r2SCAN gives intermetallic NbCrPt5 [P6/mmm] a largest atomic magnetic moment of 2.94 μ_B, a net magnetization of 0.00 T, an absolute spin polarisation at the Fermi level of 0.00 % and an energy change from FM to the most stable non-FM ordering of -90 meV per magnetic atom.
r2SCAN gives the tantalum silicide Ta4Si [P4/mbm] a computed band gap of 0.00 eV.
r2SCAN gives the lanthanum tantalum copper silicide LaTaCuSi [C2/m] a cell volume per atom of 19.7 Å³ per atom.
r2SCAN gives Fe3Co4Ge [P4/mmm] a D_calc of 8.56 g/cm^3, an energy relative to the most stable decomposition products of 6 meV/atom, a cohesion energy of 4.80 eV per atom and an electronic DOS g(E_F) of 0.24 per eV per atom.